Calculated properties

cubic rubidium hexaiodotellurate by r²SCAN+rVV10 with independent particles and r²SCAN+rVV10's gap, at long wavelengths => long-wave birefringence by independent particles 0.000, long-wave refractive index by independent particles 2.63
Pt2AlTaO8 [Imm2] by DFT (r2SCAN) => calculated band gap 1.23 eV